| formula | symmetry | functional | hole-band spin splitting [meV] | valence-band spin-splitting coefficient α [eV Å] | conduction band spin-splitting energy [meV] | conduction-band spin-splitting constant α [eV Å] |
|---|---|---|---|---|---|---|
| Ba$_2$Zr$_3$S$_8$ | C2/m, No. 12 | r2SCAN with spin–orbit coupling | 0.00 | 0.00 | 0.00 | 0.00 |
| Ba$_2$CaO$_2$Cl$_2$ | I4/mmm, No. 139 | r2SCAN with spin–orbit coupling | 0.00 | 0.00 | 0.00 | 0.00 |
| TlIn$_4$I$_5$ | R$\bar{3}$m, No. 166 | r2SCAN with spin–orbit coupling | 0.00 | 0.00 | 0.00 | 0.00 |
| C$_{17}$H$_{14}$N$_4$OS | P$\bar{1}$, No. 2 | r2SCAN with spin–orbit coupling | 0.00 | 0.00 | 0.00 | 0.00 |